Ba2Mg3Sb2O2 (space group I4/mmm), on the lattice of Ba2Mn3Sb2O2
functional: DFT-PBEsol
mean distance to the nearest neighbour: 2.482 Å
mean distance from the Mg site to its first shell of neighbours: 2.646 Å

Ta2O5 (space group C2/m), +2.4% uniaxial strain along [001], other dimensions held
functional: hybrid DFT (HSE06)
mean distance to the nearest neighbour: 1.875 Å
shortest distance from Ta to its first shell of neighbours: 1.851 Å
longest distance from Ta to its first shell of neighbours: 2.071 Å

Au2AlGaSSe3 (space group No. 1), on the lattice of Ag2AlGaSSe3
functional: DFT (r2SCAN)
mean distance to the nearest neighbour: 2.357 Å
mean distance from the Au site to its 4 nearest neighbours: 2.789 Å

YTiF6 (space group No. 225), +1% biaxial strain in the (110) plane, other dimensions held
functional: DFT (r2SCAN)
remark: doubtful: the run may have ended in a false, metastable or unconverged electronic or spin state
mean distance to the nearest neighbour: 2.006 Å
shortest distance from F to its first shell of neighbours: 1.972 Å
longest distance from F to its first shell of neighbours: 2.191 Å

rock-salt GaAs, on the lattice of GaP
functional: DFT (r2SCAN)
mean distance to the nearest neighbour: 2.559 Å
mean distance from the As site to its 6 nearest neighbours: 2.559 Å

SrCaTi2O6 (space group No. 121), on the lattice of SrCaHf2O6
functional: DFT (r2SCAN)
mean distance to the nearest neighbour: 2.162 Å
mean distance from the Ti site to its 6 nearest neighbours: 2.034 Å

BaPbAs (space group No. 11), on the lattice of BaSbAs
functional: DFT (r2SCAN)
mean distance to the nearest neighbour: 3.036 Å
mean distance from the Pb site to its 2 nearest neighbours: 3.183 Å

BeSn2ZnTe4 (space group C2/m), -3% biaxial strain in the (001) plane, other dimensions held
functional: DFT-PBEsol
mean distance to the nearest neighbour: 2.769 Å
shortest distance from Be to its first shell of neighbours: 2.662 Å
longest distance from Be to its first shell of neighbours: 2.674 Å